| Compound | Space group | Case | Method | Result |
|---|---|---|---|---|
| CrVTeBr3 | C2/m | - | r2SCAN+U+rVV10 | ΔEf -0.82 eV atom⁻¹ |
| Cd3ZnS4 | P-4m2 | - | r²SCAN | volume 23.8 Å³/atom |
| Cs2LiIr(CN)6 | Fm-3m | gap: HSE06, wavelength: 589, thickness: 500 | r2SCAN+rVV10 with independent particles and HSE06's gap, at 589 nm | refractive index n at 589 nm (below the direct band gap) 1.73; Δn at 589 nm (for hν < direct Eg) 0.000 |
| Na2CoO3 (sodium cobalt oxide) | Cmc21 | - | r²SCAN | calculated smallest valence-to-conduction band separation at the same k-point 1.16 eV |